## NiInLa2B2N2 (#115)
HSE results
D(E) averaged from about 0.2 eV below to about 0.2 eV above EF: 0.271 states/eV per atom

## SrAg5In (I-4m2)
SCAN results
D(E) averaged from about 0.2 eV below to about 0.2 eV above EF: 0.355 states/eV per atom